Simulation summary

## hexagonal ScCo2(10-10) (P63/mmc, #194), film thickness 8.2 Å
HSE03 results
magnetic moment: 0.92 μB/atom

## tetragonal SrAl2Te4 (I422, #97), neutral Te vacancy (VTe), 28-atom cell, chemical potentials of the pure elements
DFT (r2SCAN) results
defect formation enthalpy ΔH_f: 2.75 eV

## hexagonal Co2PdNi(11-20) (P-6m2, #187), film thickness 6.4 Å
DFT (r2SCAN) results
magnetic moment: 1.23 μB/atom

## monoclinic Ni2V2O7 (nickel pyrovanadate) (C2/m, #12)
DFT (r2SCAN) results
lattice parameter a: 6.213 Å
b lattice parameter: 8.528 Å
lattice parameter c: 4.929 Å

## rhombohedral barium bismuthate, substitutional P impurity at the O site (PO), 1/18 substitution
DFT (r2SCAN) results
substitution energy: 5.05 eV

## tetragonal Al2BP2As(100) (I-4m2, #119), film thickness 7.3 Å
mBEEF results
VBM depth below vacuum: 5.38 eV

## monoclinic ordered ZnSiAs1.5Sb0.5 (C2, #5), substitutional Sn impurity at the Sb site (SnSb), 1/4 substitution
DFT (r2SCAN) results
lattice parameter a: 12.53 Å
b lattice parameter: 5.704 Å
lattice parameter c: 5.720 Å
⟨d_NN⟩ (dopant site, 4-fold coordination): 2.587 Å
relative change in volume per atom: 0.115 %

## trigonal BaLaPd2Sb2 (P-3m1, #164), neutral Pd vacancy (VPd), 24-atom cell, chemical potentials of the pure elements
hybrid DFT (HSE06) results
remark: doubtful: it includes the strain energy of another functional's geometry
defect formation enthalpy ΔH_f: 1.54 eV

## V4Pt5Au (P4/mmm), (110) surface, 7.6 Å film
DFT (PBEsol) results
electron work function: 4.99 eV

## triclinic KBr3 (potassium tribromide) (P-1, #2), (001) facet, film thickness 7.0 Å
DFT (PBEsol) results
electron affinity: 3.87 eV

## monoclinic Ge2Si3C2 (Cm, #8)
r2SCAN+SOC results
mean density of states in a window of roughly ±0.4 eV centred on E_F: 0.131 states/eV per atom

## AgTeF6 (Fm-3m)
DFT (r2SCAN) results
E_form: -1.87 eV per atom